Calculated properties

## copper aluminum fluoride (CuAlF6) in #148
r2SCAN results
remark: doubtful
electron band mass: 6.19 m₀

## Au-Cu-Al compound AuCu14Al in #38, neutral Au-on-Cu antisite (site 2 of 7), vs. pure elements, 48 atoms/cell
r²SCAN+SOC results
remark: doubtful: it includes the strain energy of another functional's geometry
defect formation energy: -0.06 eV

## macedonite (O3PbTi)
HSE06 results
lattice parameter a: 3.808 angstrom
lattice constant c: 4.680 angstrom
expt.: a = 3.9, c = 4.14 Å (tetragonal perovskite (E2_1))

## LiZrRhPb in F-43m, (110) surface, 9.2 Å film
PBEsol results
surface formation energy: 1.59 J/m^2

## TiAgZnIn in P4mm
PET-MAD-S 1.6 (machine-learned potential) results
V/N: 17.4 Å³/atom

## Ru-Pt compound Ru5Pt3 in #35, neutral Ru vacancy (next to 5 Pt and 7 Ru), Ru-rich limit, 32-atom supercell
r²SCAN+D3(BJ)-ATM results
defect formation energy: 1.13 eV

## titanium telluride (Ti5Te) in #65, (100)-oriented surface, film 6.0 angstroms in thickness
LDA results
remark: doubtful: it includes the strain energy of another functional's geometry
surface formation energy: 1.67 J/m^2

## lutetium copper oxide (LuCuO2) in #166
r²SCAN+rVV10 results
theoretical E_g: 2.75 eV